First-principles data

Within PET-OMat-S (machine-learned potential), SnSi11 (P3m1) (-0.75% biaxial strain in the (0001) plane) is found to have an energy relative to the unstrained structure of 1.342 meV/atom and an average in-plane normal stress (+ tensile, − compressive) of -1.369 GPa.